At the r2SCAN+rVV10 level, Sc2CBr2 in R-3m shows a density of 4.38 g/cm3, a formation energy with respect to competing phases of -56 meV atom⁻¹ and a cohesive energy per atom of 5.35 eV/atom.
According to r2SCAN+rVV10, Ca(OH)I in Pnma has a density of 3.93 g/cm3, a formation energy with respect to competing phases of 14 meV atom⁻¹ and a cohesive energy per atom of 4.23 eV/atom.
According to DFT (r2SCAN), tetragonal double perovskite barium yttrium tantalate has a density of 7.05 g/cm3, a formation energy with respect to competing phases of -85 meV atom⁻¹ and a cohesive energy per atom of 6.80 eV/atom.
At the r2SCAN+rVV10 level, YBiCl6 in Fdd2 shows a density of 3.39 g/cm3 and a cohesive energy per atom of 3.78 eV/atom.
According to DFT (r2SCAN), U2N2Te in P-3m1 has a density of 10.76 g/cm3, a formation energy with respect to competing phases of 62 meV atom⁻¹, a cohesive energy per atom of 6.16 eV/atom and a density of states at the Fermi energy of 0.72 per eV per atom. Experiment gives U2N2Te ((Na0.25Bi0.75)2O2Cl type, I4/mmm) a density of 10.64 g/cm³ (X-ray density).
At the DFT (PBE) level, LaRhSi in P4/nmm shows a density of 6.97 g/cm3, a formation energy with respect to competing phases of 24 meV atom⁻¹, a cohesive energy per atom of 5.78 eV/atom and a density of states at the Fermi energy of 0.59 per eV per atom.
At the r2SCAN+rVV10 level, Bi2Zr2S7 in R-3m shows a density of 5.10 g/cm3, a formation energy with respect to competing phases of 54 meV atom⁻¹ and a cohesive energy per atom of 4.64 eV/atom.
At the r2SCAN+rVV10 level, LiLaSnSb in P4/nmm shows a density of 5.97 g/cm3, a formation energy with respect to competing phases of 69 meV atom⁻¹, a cohesive energy per atom of 3.91 eV/atom and a density of states at the Fermi energy of 0.39 per eV per atom.